Task: estimate the PBEsol result for orthorhombic W2VReS8 (Imm2, no. 44).
Answer: harmonic average of the effective mass of holes over crystal directions 0.795 mₑ

Q: What does r2SCAN+D3(BJ) give for rhombohedral Lu2CCl2 (R-3m, no. 166) (-2% uniaxial strain along [1-100]) (remark: doubtful)?
A: The harmonic average of the effective mass of holes over crystal directions is 1.005 mₑ.

Task: estimate the r2SCAN+rVV10 result for orthorhombic AgNaTa2O6 (Amm2, no. 38) (remark: doubtful).
Answer: harmonic average of the effective mass of holes over crystal directions 1.666 mₑ

Task: estimate the SCAN result for trigonal magnesium orthosilicate (P-3m1, no. 164).
Answer: harmonic average of the effective mass of holes over crystal directions 3.289 mₑ

Q: What does mBEEF give for monoclinic stannic bromide (C2/c, no. 15) (at 8 GPa)?
A: The harmonic average of the effective mass of holes over crystal directions is 0.659 mₑ.

Q: What does rVV10 give for monoclinic C4MnNS5 (C2/c, no. 15) (at 4 GPa)?
A: The harmonic average of the effective mass of holes over crystal directions is 0.977 mₑ.

Task: estimate the PBEsol result for LiAlSe2 (I-42d) (-2.4% uniaxial strain along [100]).
Answer: harmonic average of the effective mass of holes over crystal directions 0.556 mₑ, ΔE vs. the undeformed cell 1.368 meV/atom and longitudinal stress in uniaxial tension (+) or compression (−) -0.722 GPa

Q: What does PBEsol give for tetragonal Cs2CAs2 (I4/mmm, no. 139)?
A: The harmonic average of the effective mass of holes over crystal directions is 1.048 mₑ and the optical transition energy (median) is 2.756 eV.

Task: estimate the r2SCAN result for tetragonal Ba2HfGeO6 (P4/mmm, no. 123).
Answer: harmonic average of the effective mass of holes over crystal directions 1.419 mₑ and optical transition energy (median) 9.831 eV

Q: What does r2SCAN give for CdB2O4 (I4/m) (-3.6% uniaxial strain along [001])?
A: The harmonic average of the effective mass of holes over crystal directions is 1.481 mₑ, the ΔE vs. the undeformed cell is 17.95 meV/atom and the longitudinal stress in uniaxial tension (+) or compression (−) is -15.16 GPa.

Q: What does r2SCAN-L give for α-Al4SiC4?
A: The harmonic average of the effective mass of holes over crystal directions is 1.098 mₑ.

Q: What does PBEsol give for rhombohedral Y3AlO6 (R3, no. 146) (remark: doubtful)?
A: The harmonic average of the effective mass of holes over crystal directions is 2.127 mₑ.

Task: estimate the r2SCAN+D3(BJ) result for monoclinic sulphur (P21/c, no. 14) (at 2 GPa) (remark: doubtful).
Answer: harmonic average of the effective mass of holes over crystal directions 1.207 mₑ

Task: estimate the TASK result for HgSe (P3221).
Answer: harmonic average of the effective mass of holes over crystal directions 1.461 mₑ
As measured, HgSe (zinc blende, F-43m) has a hole mass of 0.78 m_e.

Task: estimate the MGGAC result for tetragonal KAu2P (I-42d, no. 122).
Answer: harmonic average of the effective mass of holes over crystal directions 0.321 mₑ

Q: What does PBEsol give for rhombohedral ordered Cd0.75Zn0.25Te (R3m, no. 160)?
A: The harmonic average of the effective mass of holes over crystal directions is 0.147 mₑ.

Task: estimate the HISS result for MnAl2HfO6 (R3) (remark: not the ground state).
Answer: harmonic average of the effective mass of holes over crystal directions 2.279 mₑ and maximum spin magnetic moment on a single atom 4.407 μB

Q: What does LDA give for triclinic C6H4F8N2O6 (P-1, no. 2) (remark: doubtful)?
A: The harmonic average of the effective mass of holes over crystal directions is 9.165 mₑ.

Q: What does r2SCAN+rVV10 give for cubic perovskite lead hafnate?
A: The harmonic average of the effective mass of holes over crystal directions is 0.492 mₑ.

Q: What does r2SCAN give for trigonal BaAgAlF6 (P312, no. 149) (at 6 GPa) (remark: doubtful)?
A: The harmonic average of the effective mass of holes over crystal directions is 7.050 mₑ.

Q: What does PBEsol give for monoclinic Ga2Al3AsSb4 (Cm, no. 8) (+1% uniaxial strain along [010])?
A: The harmonic average of the effective mass of holes over crystal directions is 0.102 mₑ, the ΔE vs. the undeformed cell is 0.665 meV/atom and the longitudinal stress in uniaxial tension (+) or compression (−) is 0.795 GPa.

Q: What does LDA give for urea phase I (CH4N2O) (at 1 GPa)?
A: The harmonic average of the effective mass of holes over crystal directions is 3.874 mₑ.

Task: estimate the GLLB-SC result for trigonal CaK2Se2 (P-3m1, no. 164) (remark: doubtful).
Answer: harmonic average of the effective mass of holes over crystal directions 3.267 mₑ

Task: estimate the PBEsol result for cubic LuOH (F-43m, no. 216).
Answer: harmonic average of the effective mass of holes over crystal directions 1.620 mₑ, GH 81.91 GPa, VRH Young's modulus 206.4 GPa, elastic constant C11 267.0 GPa and elastic constant C12 81.74 GPa